## ordered Hf₀.₅Zr₀.₅O₂ (Pc), point defect Y_{Zr}, 1 in 4
GGA-PBEsol results
a-axis lattice constant: 5.197 Å
b-axis length: 5.189 Å
c: 5.301 Å
⟨d_NN⟩ (dopant site, 7-fold coordination): 2.260 Å
per-atom volume change ΔV/V_0: 2.364 %

## HfWCN (P3m1), neutral N vacancy, 36-atom cell, from the pure elements
LAK results
remark: doubtful: it includes the strain energy of another functional's geometry
formation energy E_f: 3.8 eV